Calculated properties

We ran N12-SX on the CdMg₂Se₃(0 1 0) surface in #9 (6.3 Å slab) (remark: doubtful: it includes the strain energy of another functional's geometry) and found that its surface energy σ is 0.42 J/m2.